Calculated properties

r2SCAN predicts that the F-Mg pair (F_i–Mg_Ga) in GaN (charge state 0) has a Bader charge on a single N atom at 2.0 Å from the defect centre of -1.69 e, a mean Bader charge on the 2 N atoms in the lower-valued of 2 groups at 2.3 Å from the defect centre of -1.73 e, a q_Bader(N) for one atom 2.3 Å from the defect center (higher of 2 distinct values at this distance) of -0.81 e, a Bader charge on a single Ga atom at 3.0 Å from the defect centre of 1.62 e, a Bader charge on a single Ga atom at 3.2 Å from the defect centre of 1.65 e and an average partial charge from Bader analysis of 3 gallium atoms 3.3 Å away from the defect center of 1.61 e.